Sr2CaI6, neutral I vacancy (next to 3 Sr) in a sheet, 45-atom cell / HSE06 / height between the outermost atoms: 3.762 Å / mean outward shift of the defect site's first shell of neighbours: -0.038 Å / largest shift of a host atom: 0.176 Å
Ca2MnI6, neutral I vacancy in a sheet, 36-atom cell / r2SCAN / height between the outermost atoms: 3.680 Å / mean outward shift of the defect site's first shell of neighbours: 0.399 Å / largest shift of a host atom: 0.511 Å
WSTe, Va_W⁰ center (12-fold site) in a sheet, simulation box of 36 atoms / HSE06 / height between the outermost atoms: 3.707 Å / largest shift of a host atom: 0.246 Å
RaGa2Br6, Va_Ra⁰ center in a sheet, simulation box of 36 atoms / PBEsol / height between the outermost atoms: 4.360 Å / mean outward shift of the defect site's first shell of neighbours: 0.532 Å / largest shift of a host atom: 0.933 Å
OsO2Cl2, Os_Cl⁰ center in a sheet, simulation box of 20 atoms / r2SCAN / height between the outermost atoms: 5.747 Å / mean outward shift of the defect site's first shell of neighbours: -0.198 Å / largest shift of a host atom: 3.524 Å
Hf2SnS6, Va_Hf⁰ center in a sheet, simulation box of 36 atoms / HSE06 / height between the outermost atoms: 4.005 Å / mean outward shift of the defect site's first shell of neighbours: -0.261 Å / largest shift of a host atom: 0.770 Å
CdSn2O2Br2, N_O center in a sheet, x_N = 16.7% / r2SCAN / height between the outermost atoms: 4.059 Å / mean distance from the doped site to its 4 nearest neighbours: 2.193 Å / change in area per atom: 0.037 %
PtSe2Br2, Va_Br⁰ center in a sheet, simulation box of 20 atoms / HSE06 / height between the outermost atoms: 4.872 Å / mean outward shift of the defect site's first shell of neighbours: 0.058 Å / largest shift of a host atom: 0.182 Å